r2SCAN gives Zn8GaAl2 (space group C2/m) a plasma frequency of 10.27 eV, a rms Fermi velocity of 14.8 ×10⁵ m/s, a resistivity times mean free path of 7.14 ×10⁻¹⁶ Ω m², a lowest plasma frequency of 9.55 eV, a highest plasma frequency of 10.80 eV and a resistivity times mean free path along best axis of 6.45 ×10⁻¹⁶ Ω m².
r2SCAN predicts that Sc2ZrPt9 (space group P4/mmm) has an interband ε2 (3 eV) of 31 and an interband ε2 (5 eV) of 9.1.
r2SCAN predicts that CoPd4Cu (space group P4/mmm) has a states at the Fermi level per eV per atom of its element (Co 3d) of 1.60, a states at the Fermi level per eV per atom of its element (Pd 4d) of 0.52 and a states at the Fermi level per eV per atom of its element (Cu 3d) of 0.23.
r²SCAN shifted to the HSE06 gap predicts that TlBi2ScO6 (space group R3) has an onset of direct absorption at 1 per μm of 3.83 eV, a theoretical onset above band gap of 0.21 eV, an onset of direct absorption at 10 per μm of 3.83 eV, a direct absorption at 589 nm of 0.00 per μm and an efficiency of an ideal solar cell 0.5 μm thick by direct absorption of 0.2 %.